According to DFT (r2SCAN), Hf2Cr3Mn [C2/m] has a plasma frequency ω_p of 2.84 eV, an rms electron group velocity at E_F of 2.68 ×10⁵ m/s, a ρλ of 17.3 ×10⁻¹⁶ Ω m², a minimum plasma energy ħω_p of 2.36 eV, a max. plasma freq. of 3.21 eV and a resistivity scaling figure of merit ρλ for the best axis of 14.2 ×10⁻¹⁶ Ω m².

According to r²SCAN+rVV10, NaPb₂InCl₈ [P2/m, no. 10] has a V_zz at the Na nucleus of 0.45 ×10²¹ V/m², an EFG asymmetry parameter η at the Na site of 0.16, a magnitude of the Na quadrupole coupling constant of 1.14 MHz, a frequency of the uppermost Na NQR line of 0.573 MHz, a V_zz at the Pb nucleus of 7.00 ×10²¹ V/m² and an EFG asymmetry parameter η at the Pb site of 0.99.

According to r²SCAN+rVV10, C₁₆H₂₂N₂O₄S [P1, no. 1] has a V_zz at the S nucleus of 15.2 ×10²¹ V/m², an EFG asymmetry parameter η at the S site of 0.41, a magnitude of the S quadrupole coupling constant of 25.5 MHz and a frequency of the uppermost S NQR line of 13.1 MHz.

At the DFT (r2SCAN) level, Na₂CaHfS₄ [P2/m, no. 10] shows a V_zz at the Ca nucleus of 1.25 ×10²¹ V/m², an EFG asymmetry parameter η at the Ca site of 0.70, a magnitude of the Ca quadrupole coupling constant of 1.24 MHz, a frequency of the uppermost Ca NQR line of 0.251 MHz, a V_zz at the Hf nucleus of -18.0 ×10²¹ V/m² and an EFG asymmetry parameter η at the Hf site of 0.27.

According to r²SCAN+rVV10, CsYbTe₄ [P4/nbm, no. 125] has an Yb 5d projected DOS at the Fermi level (states/eV per Yb atom) of 0.13, an Yb 4f projected DOS at the Fermi level (states/eV per Yb atom) of 2.62, a Te 5s projected DOS at the Fermi level (states/eV per Te atom) of 0.004 and a Te 5p projected DOS at the Fermi level (states/eV per Te atom) of 0.18.

At the r²SCAN shifted to the HSE06 gap level, KCuScF₆ [C2, no. 5] shows an absorption threshold for vertical transitions at α = 1 μm⁻¹ of 4.96 eV, a calculated absorption onset energy minus bandgap of 0.05 eV, an absorption threshold for vertical transitions at α = 10 μm⁻¹ of 7.66 eV, a direct absorption coefficient at 589 nm of 0.00 per μm and an ideal solar cell efficiency for a 0.5 μm thick absorber with direct absorption only of 0.0 %.

According to hybrid DFT (HSE06), RbAcTiS₄ [P2₁/m, no. 11] has a calculated bandgap of 3.23 eV.

According to DFT (r2SCAN), NbNiZn [Pmma] has an absorptive part ε_2 of the interband dielectric function averaged from 800 to 2500 nm of 40.

According to r²SCAN+rVV10, Na₂Ge₂Se₅ [Pna2₁, no. 33] has a Ge 4s PDOS per atom integrated over occupied states of 1.3, a band center ε_4s − E_VBM of occupied Ge states of -9.36 eV, a Ge 4p PDOS per atom integrated over occupied states of 2.3, a Se 4p PDOS per atom integrated over occupied states of 4.6 and a band center ε_4p − E_VBM of occupied Se states of -1.89 eV.

According to r²SCAN+U, VSbO₂Br [P2₁/m, no. 11] has an electron effective mass of 1.20 m_e.

According to r²SCAN+rVV10, Ag5AsSe4Cl2 [Amm2] has an energy above the ground-state hull of 11 meV atom⁻¹, an atomization energy per atom of 2.99 eV/atom and a calculated density of 5.90 g/cm^3.

According to r²SCAN+U, Ag3NiPd3O8 [C2/m] has an Ag 4d projected DOS at the Fermi level (states/eV per Ag atom) of 0.031, a Ni 3d projected DOS at the Fermi level (states/eV per Ni atom) of 0.032, a Pd 4d projected DOS at the Fermi level (states/eV per Pd atom) of 0.51 and an O 2p projected DOS at the Fermi level (states/eV per O atom) of 0.15.